Formula & Case & Theory & Remark & Reaction energy for separately adsorbed reactants and products [eV] \\
\hline
reaction Rh(acac)(cod)* → Rh(CH3C(O)CHC(CH2)O)(cod)* + H* on Rh(211) & acac: acetylacetonate, cod: 1,5-cyclooctadiene & r2SCAN+rVV10//rev-vdW-DF2 & this method puts whole depositions too far uphill; the slab's lower magnetic state isn't used & -0.61 \\